formula; space group; system; method; mean electron mass [electron masses]; experiment
PtGeS; P2_13; -; HSE06 with spin-orbit coupling where it matters, over all directions; 1.94; -
ZrSeS; P3m1; -; r²SCAN+rVV10, without spin-orbit coupling, over all directions; 0.68; -
Cd5SeS4; R3m; -; HSE06 with spin-orbit coupling where it matters, over all directions; 0.17; -
CsSrI3; Cmcm; -; r²SCAN, without spin-orbit coupling, over all directions; 0.63; -
PtS2; Fd-3m; -; r²SCAN+rVV10, without spin-orbit coupling, over all directions; 0.50; -
HfZrSe2S4; Pm; carriers: electrons; HSE06 with spin-orbit coupling where it matters, over all directions; 0.68; -
CdIn2TiO6; R3; -; r²SCAN, without spin-orbit coupling, over all directions; 0.37; -
MgZn2NF3; P4/mmm; -; r²SCAN, without spin-orbit coupling, over all directions; 0.32; -
ZnGa2GeN4; Pmn2_1; -; HSE06 with spin-orbit coupling where it matters, over all directions; 0.22; -
CaGa2Si2As4; R-3m; carriers: electrons; HSE06 with spin-orbit coupling where it matters, over all directions; 0.29; -
ZnGa4ON4; P3m1; -; HSE06 with spin-orbit coupling where it matters, over all directions; 0.32; -
LiBeSb; R3m; -; HSE06 with spin-orbit coupling where it matters; 0.42; -
Na2CdGeO4; Pmn2_1; -; r²SCAN; 0.37; -
Sr2TeF2; I4/mmm; -; r²SCAN, without spin-orbit coupling, over all directions; 1.15; -
In2Se3; Cm; carriers: both; HSE06 with spin-orbit coupling where it matters, over all directions; 0.49; In2Se3 (phase not stated): electron mass 0.24 m_e
Cu2InGaO4; P-3m1; -; HSE06 with spin-orbit coupling where it matters, over all directions; 0.47; -